dibarium trisilicate [P2₁/c], holes / r2SCAN + spin-orbit coupling (remark: The holes are so heavy that they may hop rather than move in bands, which the calculation assumes) / maximum PF/τ at room temperature 0.90 ×10¹⁰ W/(m K² s) / maximum PF/τ at 600 K 1.2 ×10¹⁰ W/(m K² s) / maximum PF/τ at 900 K 1.4 ×10¹⁰ W/(m K² s)
Cd₃MgTe₄ [I4̄2m] / HSE06 + spin-orbit coupling / intrinsic a-axis conductivity per unit relaxation time (σa/τ) at T = 900 K 9.4e-05 ×10¹⁸ per Ω m s / intrinsic electrical conductivity in the c direction divided by the relaxation time at 900 K 9.2e-05 ×10¹⁸ per Ω m s